Computed values

DFT (PBEsol) run on perovskite BaTiO₃ with 1 substitutional In_Ti and 1 interstitial H in 8 formula units, lowest arrangement found, stress-free, space group P1, pseudocubic axes a ≤ b ≤ c (remark: not checked against measurements) finished: lattice constant a = 3.995 Å, lattice constant b = 4.031 Å, lattice constant c = 4.081 Å, volume per formula unit = 65.71 Å³, mean bond angle at the anions that join octahedra = 172.4 degrees, largest deviation of a cell angle from 90° = 0.4 degrees
DFT (PBEsol) run on zinc blende Al₀.₇₅Sc₀.₂₅N co-doped with 8.33% Ca and 8.33% Zr on the cation sites, stress-free, one quasi-random Al28Sc12Zr4Ca4N48 cell (remark: not checked against measurements) finished: lattice constant a = 4.610 Å
DFT (PBEsol) run on polar orthorhombic (Pca21) Hf₀.₅Zr₀.₅O₂ with Ba on 3.12% of the cation sites and W on 3.12% of the cation sites, stress-free, one quasi-random Hf15Zr15BaWO64 cell (remark: not checked against measurements) finished: lattice constant a = 5.265 Å, lattice constant b = 5.060 Å, lattice constant c = 5.084 Å
DFT (LDA) run on layered hexagonal (held flat) AlN with Si on 6.25% of the cation sites and compensating vacancies on 2.08% of the cation sites, clamped to the wurtzite phase's (0001) plane at -2% biaxial strain, one quasi-random Al44Si3N48 cell (remark: not checked against measurements) finished: lattice constant a = 3.018 Å, lattice constant c = 4.504 Å
r2SCAN+rVV10 run on h-BN-like ZnO with 8.33% Cd substitution on the cation sublattice, layers constrained to be planar, clamped to the wurtzite phase's (0001) plane at +2% biaxial strain, one quasi-random Zn44Cd4O48 cell (remark: not checked against measurements) finished: lattice constant a = 3.322 Å, lattice constant c = 4.718 Å
DFT (r2SCAN) run on h-BN-like ZnO with 25% Ca substitution on the cation sublattice, layers constrained to be planar, clamped to the wurtzite phase's (0001) plane at +3% biaxial strain, one quasi-random Zn36Ca12O48 cell (remark: not checked against measurements) finished: lattice constant a = 3.480 Å, lattice constant c = 4.687 Å
DFT (PBEsol) run on SrZrO₃ perovskite containing 1 zirconium vacancy and 2 oxygen vacancies per 8 formula units, lowest arrangement found, stress-free, space group P1, pseudocubic axes a ≤ b ≤ c (remark: not checked against measurements; the perovskite cell is partly reconstructed) finished: lattice constant a = 4.001 Å, lattice constant b = 4.172 Å, lattice constant c = 4.229 Å, volume per formula unit = 70.58 Å³, mean bond angle at the anions that join octahedra = 153.0 degrees, largest deviation of a cell angle from 90° = 0.7 degrees
r2SCAN+rVV10 run on perovskite BaTiO3 with 6 La for Ba and 6 Al for Ti in 8 formula units, one quasi-random cell, stress-free, space group Ama2, pseudocubic axes a ≤ b ≤ c (remark: not checked against measurements) finished: lattice constant a = 3.833 Å, lattice constant b = 3.838 Å, lattice constant c = 3.838 Å, volume per formula unit = 56.47 Å³, mean bond angle at the anions that join octahedra = 172.8 degrees, largest deviation of a cell angle from 90° = 0.1 degrees